1. orthorhombic URe2, (001) biaxial strain, ε = +1%: DFT (r2SCAN) longest U–neighbour distance in the first coordination sphere 2.674 Å, strain perpendicular to the (001) plane -1.216 %
2. Y2Co2CSn2 [C2/m, monoclinic]: SOGGA electronic density of states near the Fermi level (within about 0.2 eV) 0.612 states/eV per atom
3. InAlPBi [P3m1, trigonal]: DFT-PBEsol cell volume per atom 28.0 Å³ per atom
4. W2S2SeTe [P3m1, trigonal], (0001) biaxial strain, ε = -3%: r²SCAN+D3(BJ) strain-induced change in total energy 30.75 meV atom⁻¹, average in-plane normal stress (+ tensile, − compressive) -8.493 GPa
5. In4AlSb5 [R-3m, rhombohedral]: DFT (r2SCAN) crystallographic density Dx 6.667 g/cm^3, mean nearest-neighbor separation 2.982 Å, a-axis lattice constant 4.266 Å, c-axis lattice parameter 51.93 Å, average of the 6 shortest interatomic distances from the Al site 2.875 Å
6. Ga2AlAsSe3 [Cm, monoclinic]: WC theoretical band gap 0.23 eV
7. TiSn3S2Se4Te2 [P3m1], on the lattice of TiMo3S2Se4Te2: SOGGA electronic density of states near the Fermi level (within about 0.4 eV) 0.620 states/eV per atom
8. Pb2Li2STeF2 [P4mm, tetragonal], in the Ba2Li2STeF2 lattice: DFT (LDA) theoretical direct band gap 1.011 eV
9. NaAgBaFeV2O8 [P3m1, trigonal], (0001) biaxial strain, ε = -1%: DFT-PBEsol (remark: doubtful: a missing or small moment may come from starting with too little spin, or none) theoretical band gap 0.78 eV
10. Ca2Ta2O7 [Fd-3m, cubic], +1% strain applied along the [110] axis: DD-RSH-CAM theoretical band gap 4.54 eV
11. GdAgOS [P4/nmm, tetragonal]: hybrid DFT (HSE06) frequency of the lowest Γ-point optical mode (negative values denote imaginary frequencies) 29.76 1/cm
12. SmScP2 [R-3m, rhombohedral], in the LaScP2 lattice: DFT-PBEsol net magnetization 1.30 μ_B/atom